DFT results

At the DFT-r2SCAN level, monoclinic In4Cs4Po3Te (Cm) shows a mean distance from the Cs site to its 8 nearest neighbours of 3.974 Å.